| Formula | Symmetry | System | Method | Remark | top zone-centre optical mode [cm^-1] |
|---|---|---|---|---|---|
| tetragonal Zr2Pt2GaSb | #122 | +2.4% uniaxial deformation along [110] | DFT-PBEsol | without LO-TO splitting | 230 |